Simulation summary

Formula  Case  Functional  Remark  ¹¹⁵In NQCC (C_Q) [MHz]
amorphous InGaZnO4 cooled from the melt at 270 K/ps  In atom (bonded to 4 O and 1 H; to 6 O without the defect; 2.36 Å from the defect) at an O vacancy holding one H (charge +1; as H on metal; the missing O was bonded to 2 In, 1 Ga and 1 Zn; nearest metals Ga at 1.8 Å, Zn at 2.2 Å, In at 2.6 Å, In at 2.8 Å and Ga at 3.3 Å)  HSE06 on r²SCAN geometries  such values missed their lab check, which had only other elements; a learned potential made the glass  -267